{"compound": "Sc3AlN4", "space_group": "Pmmn", "method": "AM05", "calculated E_gap [eV]": 0.2}
{"compound": "BaCF", "space_group": "C2/m", "system": "+2.4% isotropic strain within the (001) plane", "method": "r2SCAN", "calculated E_gap [eV]": 3.5}
{"compound": "Be5STe4", "space_group": "Imm2", "method": "r2SCAN", "electron effective mass m* [m_0]": 0.39}
{"compound": "MoWS6", "space_group": "P4/n", "method": "PBEsol", "remark": "doubtful: it relaxed to a cell whose proportions differ from the given one's by over 8%", "static dielectric constant κ": 12}